crystal	space group	system	method	remark	result
LuAsO4	I41/a	-	r2SCAN+rVV10	-	density ρ 7.83 g/cm³; energy above the lowest-energy combination of other phases -236 meV per atom; cohesive energy E_c 5.82 eV atom⁻¹
tetragonal double perovskite barium holmium tantalate	-	-	HSE06 hybrid DFT	4f levels left out	calculated E_g (direct) 5.09 eV
ThWOs2	R-3m, rhombohedral	-	r2SCAN meta-GGA	-	density ρ 17.45 g/cm³; energy above the lowest-energy combination of other phases 82 meV per atom; cohesive energy E_c 7.65 eV atom⁻¹; N(E_F) 0.69 per eV per atom
ThFe2Ni3	P6/mmm	double counting: fixed, kelvin: 600	PBEsol+DMFT at 600 K with a fixed double counting, paramagnetic	-	E_g (DMFT, paramagnetic) 0.0 eV; mass renormalisation factor within DMFT 3.2; Sommerfeld coefficient γ per formula unit from DMFT 78.8 mJ/(mol K²); largest persistent on-site moment along one axis in the paramagnetic DMFT solution 2.0 Bohr magnetons; max. local √⟨m_z²⟩ (DMFT) 2.40 Bohr magnetons
Hf5AlTe2	I4/mcm	-	r2SCAN+rVV10	-	average volume per atom 20.4 Å³ per atom
LiLuO2	I4_1/amd, tetragonal	-	HSE06 hybrid DFT	-	calculated band gap 5.75 eV
CaS·2H2O	P4mm	-	HSE06 hybrid DFT	-	calculated band gap 4.82 eV
Zr2IBrCl2	P-1, triclinic	-	HSE06 with spin-orbit coupling	-	difference between the minimum direct gap and the fundamental gap (HSE06+SOC) 0.08 eV
CsCo2Se2	I4/mmm, tetragonal	-	r2SCAN meta-GGA	-	magnetic moment 0.00 μB per atom
U2ON2	P3m1	-	r2SCAN meta-GGA	-	density ρ 12.18 g/cm³; energy above the lowest-energy combination of other phases 63 meV per atom; cohesive energy E_c 6.84 eV atom⁻¹; N(E_F) 0.61 per eV per atom
Sr3Mn2P2F4	I4/mmm, tetragonal	-	r2SCAN meta-GGA	-	magnetic moment 0.00 μB per atom
Na2SrMnV2O8	P21/c	-	r2SCAN meta-GGA	-	enthalpy of formation -2.63 eV atom⁻¹
potassium metaantimonate	I2_13, cubic	-	r2SCAN meta-GGA	-	density ρ 4.59 g/cm³; energy above the lowest-energy combination of other phases 131 meV per atom; cohesive energy E_c 4.04 eV atom⁻¹
Li3MnO4	Pmn21	-	a test of r2SCAN's magnetic order (no splitting calculated)	-	HSE06-calculated average altermagnetic (AM) splitting of opposite-spin bands 0.000 eV
LiBaGdTe3	Cmcm, orthorhombic	-	GGA-PBE	-	average volume per atom 33.2 Å³ per atom
La2YbScO6	P2_1/c, monoclinic	-	r2SCAN meta-GGA	-	average volume per atom 14.0 Å³ per atom